First-principles data

Calculations on the reaction O-H* + Si(nBu)(OH)3 → O-Si(nBu)(OH)2* + H2O (Si(nBu)(OH)3 = butyltrihydroxysilane) on a-Al2O3 with a surface OH coverage of 7.2 per nm² (10 Pa gas pressure, 1.11 nm² cell) with transition-state theory on ωB97M-V//r²SCAN+rVV10 (remark: r2SCAN+rVV10 missed its lab check on sticking probabilities; a lower path may exist; one patch of a glass that a learned potential made; the saddle covers only part of the step; the slab has a lower form; with estimated vibrations) yield a log10 of the net rate per site in s⁻¹, ignoring competing reactions (150 °C) of -1.8, a log10 of the net rate per site in s⁻¹, ignoring competing reactions (250 °C) of 0.9, a log10 of the net rate per site in s⁻¹, ignoring competing reactions (350 °C) of 1.4 and a log10 of the net rate per site in s⁻¹, ignoring competing reactions (450 °C) of 0.6.
With transition-state theory on rev-vdW-DF2//r²SCAN+rVV10, we obtain for the reaction O-H* + RuCp2 → O-Ru(C5H5)* + CpH (RuCp2 = bis(cyclopentadienyl)ruthenium) at a full inhibitor layer of (dimethylamino)trimethylsilane (bound by SiMe3(NMe2) + H* → SiC3H9* + C2H7N; 0.7 per nm²) on methylated a-SiO2 (SiOCH model) with 2.8 Si-CH3 and 1.4 OH per nm² (10 Pa gas pressure, 1.45 nm² cell) (remark: not checked against measurements; one patch of a glass that a learned potential made; the slab may have a lower form; with estimated vibrations) a log10 of the net rate per site in s⁻¹, ignoring competing reactions (150 °C) of -25.5, a log10 of the net rate per site in s⁻¹, ignoring competing reactions (250 °C) of -19.8 and a log10 of the net rate per site in s⁻¹, ignoring competing reactions (350 °C) of -16.0.
With transition-state theory on HSE06-D3(BJ)//r²SCAN+rVV10, we obtain for the reaction [CHO2]* + Mo(CO)6 → [CHO2]Mo(CO)5* + CO at a full inhibitor layer of HCOOH (bound by HCOOH + NH2* → CHO2* + NH3; 4.3 per nm²), less one molecule per cell, on amorphous Si3N4 with 4.3 NH2 and 4.3 NH per 100 Å² of surface (10 Pa gas pressure, 1.16 nm² cell) (remark: not checked against measurements; its edge-sharing tetrahedra may be unusually reactive; one patch of a glass that a learned potential made; the slab has a lower form; with estimated vibrations) a log10 of the net rate per site in s⁻¹, ignoring competing reactions (150 °C) of -7.2, a log10 of the net rate per site in s⁻¹, ignoring competing reactions (250 °C) of -5.7 and a log10 of the net rate per site in s⁻¹, ignoring competing reactions (350 °C) of -4.7.
With transition-state theory on r²SCAN+rVV10, we obtain for the reaction Ru(tmm)(CO)3 → C7H5O3Ru* + H* (by C-H scission; Ru(tmm)(CO)3 = tricarbonyl(trimethylenemethane)ruthenium) at a full inhibitor layer of 3-hexyne (bound by hexyne → C6H9* + ½ H2; 3.2 per nm²), less one molecule per cell, on bare Ru(0001) surface (10 Pa gas pressure, 1.57 nm² cell) (remark: not checked against measurements; assumes that the H is carried off; with estimated vibrations) a log10 of the net rate per site in s⁻¹, ignoring competing reactions (150 °C) of -8.2, a log10 of the net rate per site in s⁻¹, ignoring competing reactions (250 °C) of -6.9 and a log10 of the net rate per site in s⁻¹, ignoring competing reactions (350 °C) of -6.0.
Calculations on the reaction SiH2(NEt2)2 → SiH(NEt2)2* + H* (SiH2(NEt2)2 = bis(diethylamino)silane) at a full inhibitor layer of (dimethylamino)trimethylsilane (bound by SiMe3(NMe2) → SiC5H14N* + ½ H2; 2.0 per nm²), less one molecule per cell, on bare Mo(110) surface (10 Pa gas pressure, 1.54 nm² cell) with transition-state theory on rev-vdW-DF2//r²SCAN+rVV10 (remark: not checked against measurements; assumes that the H is carried off; with estimated vibrations) yield a log10 of the net rate per site in s⁻¹, ignoring competing reactions (150 °C) of 4.3, a log10 of the net rate per site in s⁻¹, ignoring competing reactions (250 °C) of 4.2 and a log10 of the net rate per site in s⁻¹, ignoring competing reactions (350 °C) of 4.2.
Calculations on the reaction Mo(CO)6 → Mo(CO)5* + CO* at a full inhibitor layer of butanal (bound by butanal → C4H7O* + ½ H2; 4.0 per nm²), less one molecule per cell, on bare W(110) (1.48 nm² cell, gas at 10 Pa) with transition-state theory on optB88-vdW//r²SCAN+rVV10 (remark: not checked against measurements; an upper limit; with estimated vibrations) yield a log10 of the net rate per site in s⁻¹, ignoring competing reactions (150 °C) of 4.2, a log10 of the net rate per site in s⁻¹, ignoring competing reactions (250 °C) of 4.2 and a log10 of the net rate per site in s⁻¹, ignoring competing reactions (350 °C) of 4.1.
Calculations on the reaction [C2H5O]* + Ru(tmm)(CO)3 → [C2H5O]Ru(tmm)(CO)2* + CO (Ru(tmm)(CO)3 = tricarbonyl(trimethylenemethane)ruthenium) at a full inhibitor layer of ethanol (bound by EtOH + OH* → C2H5O* + H2O; 4.1 per nm²) on a-TiO2 with a surface OH coverage of 4.1 per nm² (10 Pa gas pressure, 1.46 nm² cell) with transition-state theory on ωB97M-V//r²SCAN+rVV10 (remark: not checked against measurements; an unconfirmed saddle; one patch of a glass that a learned potential made; the separated products may be too high; with estimated vibrations) yield a log10 of the net rate per site in s⁻¹, ignoring competing reactions (150 °C) of -11.3, a log10 of the net rate per site in s⁻¹, ignoring competing reactions (250 °C) of -9.3 and a log10 of the net rate per site in s⁻¹, ignoring competing reactions (350 °C) of -8.0.
Calculations on the reaction Hf(NMe2)4 → HfC8H24N4(H)* (in which the surface's O-H bond parts, with what it took from the surface in brackets; Hf(NMe2)4 = tetrakis(dimethylamido)hafnium) at a full inhibitor layer of trichloro(propyl)silane (bound by Si(nPr)Cl3 + H* → SiC3H7Cl2* + HCl; 2.5 per nm²), less one molecule per cell, on a-HfO2 with a surface OH coverage of 6.7 per nm² (10 Pa gas pressure, 1.19 nm² cell) with transition-state theory on ωB97M-V//r²SCAN+rVV10 (remark: not checked against measurements; a product has no bond to the surface, and might desorb; one patch of a glass that a learned potential made; the product can fall back, so it assumes a further step that takes 1 s; with estimated vibrations) yield a log10 of the net rate per site in s⁻¹, ignoring competing reactions (150 °C) of -9.1, a log10 of the net rate per site in s⁻¹, ignoring competing reactions (250 °C) of -11.4 and a log10 of the net rate per site in s⁻¹, ignoring competing reactions (350 °C) of -12.9.
With transition-state theory on rev-vdW-DF2//r²SCAN+rVV10, we obtain for the reaction O-H* + Ru(tmm)(CO)3 → O-Ru(CO)3(tmm·H)* (Ru(tmm)(CO)3 = tricarbonyl(trimethylenemethane)ruthenium) at a full inhibitor layer of acetic acid (bound by AcOH + OH* → C2H3O2* + H2O; 4.5 per nm²), less one molecule per cell, on hydroxylated m-ZrO2(-111) with 4.5 bridging OH/nm² (10 Pa gas pressure, 1.33 nm² cell) (remark: not checked against measurements; the product can fall back, so it assumes a further step that takes 1 s; with estimated vibrations) a log10 of the net rate per site in s⁻¹, ignoring competing reactions (150 °C) of -18.8, a log10 of the net rate per site in s⁻¹, ignoring competing reactions (250 °C) of -17.8 and a log10 of the net rate per site in s⁻¹, ignoring competing reactions (350 °C) of -17.1.
Calculations on the reaction TaCl5 → TaCl4* + Cl* at a full inhibitor layer of butanethiol (bound by BuSH → C4H9S* + ½ H2; 6.1 per nm²), less one molecule per cell, on bare Cu(111) (1.48 nm² cell, gas at 10 Pa) with transition-state theory on optB88-vdW//r²SCAN+rVV10 (remark: not checked against measurements; the product can fall back, so it assumes a further step that takes 1 s; with estimated vibrations) yield a log10 of the net rate per site in s⁻¹, ignoring competing reactions (250 °C) of -15.6, a log10 of the net rate per site in s⁻¹, ignoring competing reactions (400 °C) of -15.0 and a log10 of the net rate per site in s⁻¹, ignoring competing reactions (550 °C) of -14.5.
Calculations on the reaction MoO2Cl2 → MoOCl2* + O* at a full inhibitor layer of aniline (bound by aniline → C6H6N* + ½ H2; 2.0 per nm²), less one molecule per cell, on bare Co(0001) surface (10 Pa gas pressure, 1.47 nm² cell) with transition-state theory on optB88-vdW//r²SCAN+rVV10 (remark: not checked against measurements; no saddle was found; the inhibitors move aside, over an unknown barrier; the product can fall back, so it assumes a further step that takes 1 s; the products lie above the transition state; with estimated vibrations) yield a log10 of the net rate per site in s⁻¹, ignoring competing reactions (250 °C) of -5.9, a log10 of the net rate per site in s⁻¹, ignoring competing reactions (400 °C) of -4.6 and a log10 of the net rate per site in s⁻¹, ignoring competing reactions (550 °C) of -3.7.
With transition-state theory on optB88-vdW//r²SCAN+rVV10, we obtain for the reaction O-H* + HfCpCl3 → O-HfCl3* + CpH (HfCpCl3 = trichloro(cyclopentadienyl)hafnium) on TiN(111) with a full monolayer of O at the next-layer N lattice sites and 1/3 ML H bonded to O (10 Pa gas pressure, 0.93 nm² cell) (remark: r2SCAN+rVV10 missed its lab check on sticking probabilities; with estimated vibrations) a log10 of the net rate per site in s⁻¹, ignoring competing reactions (150 °C) of 0.0, a log10 of the net rate per site in s⁻¹, ignoring competing reactions (250 °C) of -0.4, a log10 of the net rate per site in s⁻¹, ignoring competing reactions (350 °C) of -0.6 and a log10 of the net rate per site in s⁻¹, ignoring competing reactions (450 °C) of -0.8.
With transition-state theory on optB88-vdW//r²SCAN+rVV10, we obtain for the reaction Ge2H6 → GeH3* + GeH3* on buckled-dimer p(2×2) phase of the clean (100) face of silicon (10 Pa gas pressure, 1.18 nm² cell) (remark: r2SCAN+rVV10 missed its lab check on sticking probabilities; a lower path may exist; other bonds change too; with estimated vibrations) a log10 of the net rate per site in s⁻¹, ignoring competing reactions (150 °C) of 2.1, a log10 of the net rate per site in s⁻¹, ignoring competing reactions (250 °C) of 2.0, a log10 of the net rate per site in s⁻¹, ignoring competing reactions (350 °C) of 2.0 and a log10 of the net rate per site in s⁻¹, ignoring competing reactions (450 °C) of 2.1.
Calculations on the reaction Ru(tmm)(CO)3 → Ru(tmm)(CO)2* + CO* (Ru(tmm)(CO)3 = tricarbonyl(trimethylenemethane)ruthenium) at a full inhibitor layer of bis(dimethylamino)dimethylsilane (bound by SiMe2(NMe2)2 → SiC6H17N2* + ½ H2; 1.2 per nm²), less one molecule per cell, on bare Pt(111) (1.67 nm² cell, gas at 10 Pa) with transition-state theory on rev-vdW-DF2//r²SCAN+rVV10 (remark: not checked against measurements; the product can fall back, so it assumes a further step that takes 1 s; with estimated vibrations) yield a log10 of the net rate per site in s⁻¹, ignoring competing reactions (150 °C) of 2.4, a log10 of the net rate per site in s⁻¹, ignoring competing reactions (250 °C) of 2.2 and a log10 of the net rate per site in s⁻¹, ignoring competing reactions (350 °C) of 2.1.
With transition-state theory on r²SCAN+rVV10, we obtain for the reaction O-H* + MoCl5 → O-MoCl4* + HCl at a full inhibitor layer of acetylacetone (enol) (bound by Hacac + OH* → C5H7O2* + H2O; 2.8 per nm²), less one molecule per cell, on Cu2O(100) with a bridging OH density of 5.6 nm⁻², as a model of the native oxide on Cu (10 Pa gas pressure, 1.43 nm² cell) (remark: not checked against measurements; an unconfirmed saddle; with estimated vibrations) a log10 of the net rate per site in s⁻¹, ignoring competing reactions (250 °C) of 3.7, a log10 of the net rate per site in s⁻¹, ignoring competing reactions (400 °C) of 4.1 and a log10 of the net rate per site in s⁻¹, ignoring competing reactions (550 °C) of 4.0.